{"formula": "InGaAl2N4", "sg": "P3m1", "xc": "HSEsol", "calculated minimum direct energy gap [eV]": 2.269}
{"formula": "LiSr2Co3O6", "sg": "Fmmm", "xc": "PBE+U", "V/N [Å^3/atom]": 12.6}